DFT results

GGA-PBEsol predicts that the band of the rock of CH2 bonded to C and N (mixed with the torsion of OH bonded to Si; C-C stretch of CH2 bonded to two C; the 2nd highest in wavenumber of 4 such; one mode per cell) at the reacting site after the step O-H* + SiMe3(NC4H8) → O-SiMe2(NC4H8)* + CH4 on OH-terminated α-cristobalite SiO₂(101) with 4.9 single Si-OH groups per nm² (1.6 nm² cell) (remark: not checked against measurements; the product may have lower forms; rough, from few k-points) has an integrated IR absorption intensity per cell, summed over both in-plane polarisations of 20 km/mol.

r2SCAN+rVV10 predicts that the band of the C-H stretch of CH3 bonded to N (mixed with the antisymmetric C-H stretch of CH3 bonded to N; the higher in wavenumber of 2 such; one mode per cell) at the reacting site after the step HfCp(NMe2)3 → Hf(C5H5)(NMe2)2* + NMe2* on clean (100) face of silicon with p(2×2)-ordered buckled dimers (1.2 nm² cell) (remark: not checked against measurements; the product may have lower forms) has an integrated IR absorption intensity per cell, polarised along the surface normal of 20 km/mol.

r2SCAN+rVV10 gives the band of the antisymmetric C-H stretch of CH3 bonded to N (the 2nd highest in wavenumber of 3 such; 4 modes per cell) at the reacting site after the step N-H* + Hf(NMe2)4 → N-Hf(NMe2)3* + HNMe2 on β-Si₃N₄(101̄0) covered with NH₂ (4.5 nm⁻²) and NH (4.5 nm⁻²) (1.3 nm² cell) (remark: not checked against measurements; the product may have lower forms) an integrated IR absorption intensity per cell, polarised along the surface normal of 55 km/mol.

GGA-PBEsol gives the band of the Al-O stretch of OH bonded to two Al (3 modes per cell) at the reacting site after the step O-H* + HfCl4 → O-HfCl3* + HCl on hydroxylated (0001) surface of α-Al₂O₃ at a bridging OH coverage of 15.3 nm⁻² (1.4 nm² cell) (remark: not checked against measurements; the product may have lower forms; less sure, as it couples to atoms that were held) an integrated IR absorption intensity per cell, polarised along the surface normal of 7.6 km/mol.

rev-vdW-DF2 gives the band of the Ga-O stretch of OH bonded to Ga and W (mixed with the antisymmetric W-F stretch of F bonded to W; Ga-F stretch of F bonded to Ga and W; one mode per cell) at the reacting site after the step O-H* + WF6 → O-WF5* + HF on InGaZnO₄ (amorphous, surface OH: 6.9 nm⁻²) (1.2 nm² cell) (remark: not checked against measurements; one small patch, and a learned potential made the glass; the product may have lower forms) an integrated IR absorption intensity per cell, polarised along the surface normal of 3.9 km/mol.

r2SCAN+rVV10 gives the band of the rock of BH2 bonded to two Ge (mixed with the twist of BH2 bonded to two Ge; one mode per cell) at the reacting site after the step B2H6(g) → BH3* + BH3(g) (at the two atoms of one dimer (bare Ge and bare Ge)) on otherwise H-terminated Ge(001)-2×1 (2.6 nm² cell) (remark: not checked against measurements; the product may have lower forms) an integrated IR absorption intensity per cell, polarised along the surface normal of 0.0 km/mol.

rev-vdW-DF2 gives the band of the antisymmetric C-H stretch of CH3 bonded to N (the lower in wavenumber of 2 such; 2 modes per cell) at the reacting site after the step SiMe3(NMe2) → SiMe3* + NMe2* on Ru(0001) covered by a quarter monolayer of hcp-hollow O in a (2×2) structure (1.0 nm² cell) (remark: not checked against measurements; the product may have lower forms) an integrated IR absorption intensity per cell, polarised along the surface normal of 1.1 km/mol.

r2SCAN+rVV10 predicts that the band of the O-H stretch of hydrogen-bonded OH bonded to two Hf (the higher in wavenumber of 2 such; one mode per cell) at the reacting site after the step O-H* + O-HfCl3* → (O)2HfCl2* + HCl (earlier: HfCl4 binds at O-H and loses Cl as HCl; one surface proton had also moved) on hydroxylated monoclinic HfO2(001), with 7.6 bridging OH per nm² (1.1 nm² cell) (remark: not checked against measurements; the product may have lower forms) has an integrated IR absorption intensity per cell, polarised along the surface normal of 3.2 km/mol.